| formula | space group | theory | density of states within about 0.2 eV of the Fermi energy [states/eV per atom] |
|---|---|---|---|
| cubic HfRuRhGa | #216 | HSEsol | 0.046 |